MgO4S (space group Pmn21, orthorhombic) by DFT (LDA) → relative energy vs. the Cmcm polymorph 26.99 meV/atom
ZrSi (space group Pm-3m) by hybrid DFT (HSE06) (remark: doubtful: it includes the strain energy of another functional's geometry) → relative energy vs. the Cmcm polymorph 731.1 meV/atom
MgMoO4 (space group C2/c) by r2SCAN+rVV10 → relative energy vs. the Cmcm polymorph 21.81 meV/atom